Computed values

CsYIn2Br6 (R3), neutral Y-on-In antisite (site 2 of 2), 30-atom cell; MGGAC; total spin moment per cell 2.004 μB; maximum local spin moment 0.636 μB
CrPO5 (Cc), neutral P vacancy, 28-atom cell; mBEEF; total spin moment per cell 1 μB; maximum local spin moment 0.430 μB